Computed values

HSE06 hybrid DFT predicts that O on N's site next to a vacancy of B in BN (F-43m) (charge -1, spin 1/2, about Cs symmetry, nucleus: N with 3 B at 1.51 to 1.52 Å, with the most spin) has a ¹⁴N Fermi contact hyperfine constant of 54.7 MHz, a ¹⁴N anisotropic hyperfine constant b (A∥ = a + 2b) of 33.7 MHz, a ¹⁴N quadrupole coupling constant e²qQ/h of 2.34 MHz, an EFG asymmetry parameter η of 0.05, a ∫(ρ↑ − ρ↓) dV over the atom's Voronoi cell of 0.631 electrons and a N$_s$↑ − N$_s$↓ in the atom's PAW sphere of 0.027 electrons. HSE06 hybrid DFT predicts that a N–Hf defect pair ($\mathrm{N_{i}}$–$\mathrm{Hf_{Al}}$) in AlN (charge +1, spin 1/2, about C1 symmetry, nucleus: N with 1 N at 1.34 Å, 1 Al at 1.80 Å and 1 Hf at 2.05 Å, part of the defect and with the most spin) has a ¹⁴N Fermi contact hyperfine constant of 23.3 MHz, a ¹⁴N anisotropic hyperfine constant b (A∥ = a + 2b) of 29.4 MHz, a ¹⁴N quadrupole coupling constant e²qQ/h of -4.23 MHz, an EFG asymmetry parameter η of 0.03, a ∫(ρ↑ − ρ↓) dV over the atom's Voronoi cell of 0.559 electrons and a N$_s$↑ − N$_s$↓ in the atom's PAW sphere of 0.015 electrons. DD-PBE0 on HSE06 geometries gives a Li–Fe defect pair ($\mathrm{Li_{i}}$–$\mathrm{Fe_{Ga}}$) in GaN (charge +1, spin 5/2, about Cs symmetry, nucleus: N with 3 Ga at 1.94 to 1.95 Å and 1 Fe at 1.97 Å, 1.97 Å from the atom with the most spin) a ¹⁴N Fermi contact hyperfine constant of 5.02 MHz, a ¹⁴N anisotropic hyperfine constant b (A∥ = a + 2b) of 0.97 MHz, a ¹⁴N quadrupole coupling constant e²qQ/h of -0.66 MHz and a ∫(ρ↑ − ρ↓) dV over the atom's Voronoi cell of 0.177 electrons.